First-principles data

Crystal  Symmetry  Theory  Calculated direct band gap [eV]  Calculated E_g (with SOC) [eV]
Br6MnTl  C2/m, monoclinic  r2SCAN+U+rVV10  0.58  0.31